DFT-r2SCAN run on TaFeNi2 in P4/mmm finished: cell volume per atom = 12.2 Å3/atom
DFT-r2SCAN run on Cu2ZnAl in P4/mmm finished: mean Bader effective charge QB of Cu = -0.81 e, mean Bader effective charge QB of Zn = 0.14 e, mean Bader effective charge QB of Al = 1.48 e